PdFe2Te4 (C2/m), spins parallel by r2SCAN -> net magnetization 0.74 Bohr magnetons per atom
CdSc$_2$Zr (P4/mmm), under biaxial strain of +1.5% in the (001) plane by HSE06 -> DOS near E$_F$ (about ±0.2 eV) 0.559 states/eV per atom, Fermi-surface average of v$_F$ 3.578 10⁵ m/s
Ag2HgSnSe3Te (Cm) by PBEsol (remark: without LO-TO splitting) -> highest Γ-point phonon frequency 216 cm^-1
Cu$_2$ZnSnS$_4$ (Fmm2) by r2SCAN -> lattice constant a 7.639 Å, b-axis lattice constant 7.641 Å, lattice constant c 10.85 Å, crystal density 4.607 g/cc, nearest-neighbor distance averaged over all atoms 2.320 Å; vs lab value: Cu2ZnSnS4 (kesterite, I-4): density = 4.547 g/cm³ (powder, X-ray density, X-ray diffraction)
ZrTi2Ta6 (C2/m) by r2SCAN -> atomic volume 18.3 A^3/atom
Hf$_2$GaN (R$\bar{3}$m), ε_[11$\bar{2}$0] = -1.5%, uniaxial by PET-OMat-S (machine-learned potential) -> atomic volume 15.5 A^3/atom
AgLaPt$_2$Al$_2$ (P$\bar{3}$m1) by PBEsol -> calculated E$_{gap}$ 0.00 eV
SnPb2STe2 (C2/m) by r2SCAN -> lattice constant a 7.739 Å, b-axis lattice constant 13.33 Å, lattice constant c 7.737 Å, crystal density 7.256 g/cc, nearest-neighbor distance averaged over all atoms 3.051 Å, angle β between the conventional lattice vectors a and c 109.8 °
Ti$_2$Cu$_3$ (Cmcm), sheared by +4.5% between the [001] and [100] axes by EAM (force field) (remark: doubtful: it relaxed to a cell whose proportions differ from the given one's by over 8%) -> strain energy 7.111 meV per atom, shearing stress (τ) 3.487 GPa
PdRuSi2 (P4mm), on the lattice of NiPdSi2 by r2SCAN -> R at 589 nm 48.90 %, n at 589 nm 4.291, k (589 nm) 2.365, n at 193 nm 2.459, k (193 nm) 2.278
C$_3$H$_9$ClSn (P2$_1$/m), at p = 2 GPa by TM (remark: doubtful) -> electron effective mass 0.60 m_e
MoP$_2$ (C2/m) by HSE06 -> DOS near E$_F$ (about ±0.2 eV) 0.142 states/eV per atom
PdSe (P6$_3$/mmc) by HSE06 -> calculated E$_{gap}$ 0.00 eV; vs lab value: PdSe (P42/m): band gap = 0.2 eV (thermal gap)
NbIr$_4$Al (F$\bar{4}$3m) by PET-OMat-S (machine-learned potential) -> minimum optical phonon frequency ω$_{min}$ at the Γ point (imaginary modes negative) -125.2 cm^-1
CoPtNi (P3m1), under biaxial strain of +1.5% in the (11$\bar{2}$0) plane by PBEsol -> out-of-plane strain normal to (11$\bar{2}$0) -0.934 %
BeHgZn2S4 (R3m) by BEEF-vdW -> incompressibility 64 GPa